When the ligand transfer F* + HI → I* + HF, which hands I to a top Zr atom (originally bonded to 5 F and 3 O) on fluorinated (1̄11) facet of m-ZrO₂ carrying 18.0 F per square nanometre (cell area 1.33 nm²) is calculated with r2SCAN+rVV10 (remark: the starting site has a lower form; the surface is metastable, as it has a lower form), the I-Zr separation at the saddle point (bond formed in the reaction) is 3.17 Å, the H-F separation at the saddle point (bond formed in the reaction) is 0.94 Å, the hydrogen-iodine distance in the transition-state geometry, for the bond that breaks is 2.83 Å, the fluorine-zirconium distance in the transition-state geometry, for the bond that breaks is 2.32 Å and the minimum possible magnitude of the TS imaginary frequency is 300 cm^-1.